First-principles data

formula; system; functional; remark; ΔE_TS relative to the clean surface (gas-phase reference for both) [eV]
reaction N2H4* + F* → NH2NH* + HF* on Ru(0001) precovered with 11.8 F per nm²; A = 1.02 nm²; r2SCAN+rVV10//rev-vdW-DF2; "the same calculation in rev-vdW-DF2 missed its lab check on clean surfaces' barriers; it binds differently on the clean surface"; 0.22
decomposition of adsorbed Ir(CH2CHCH2)3 to adsorbed Ir(CH2CHCH2)2 and CH2CHCH2 over the iridium (111) surface with 1.9 preadsorbed CH2CHCH2 per square nanometer; A = 1.61 nm²; optB88-vdW//rev-vdW-DF2; "the same calculation in rev-vdW-DF2 missed its lab check on clean surfaces' barriers; it binds differently on the clean surface; the clean surface's value is doubtful"; 0.56
reaction chd* → cyclo[CH2CHCHCHCHCH]* + H* on Mo(110) precovered with 1.7 PhEt per nm²; 1.75 nm² cell, PhEt: ethylbenzene, chd: 1,3-cyclohexadiene; r2SCAN+rVV10//rev-vdW-DF2; "the same calculation in rev-vdW-DF2 missed its lab check on clean surfaces' barriers; the layer rearranges into a higher form than its reference, and a lower one may exist; the search may have missed a lower arrangement of the layer; the clean surface's cell may differ in width"; 0.59